Q: What does r2SCAN give for InIr₂Sc in Fm3̄m?
A: The density of electronic states g(E) within roughly 0.4 eV on either side of the Fermi level is 0.300 states/eV per atom.